compound  system  theory  remark  core-level Si 2p binding-energy shift (relative to the same atom without the defect) [eV]
SiO2 on polar 4H-SiC surfaces  Si atom (bonded to 2 O at 1.59 to 1.92 Å and 2 C at 1.86 to 1.87 Å; 1.9 Å from the defect's centre; 0.6 Å into the 4H-SiC from the interface at the Si face (0001) of 4H-SiC) at a C vacancy (charge +2; 1.3 Å into the 4H-SiC from the interface at the Si face (0001) of 4H-SiC) in a stack  r²SCAN ΔSCF on HSE06 geometries  atoms' shifts narrowly missed their lab check; one small model of the interface; atoms move off their sites; the frozen core made Si's shifts 12% too large in test molecules  2.01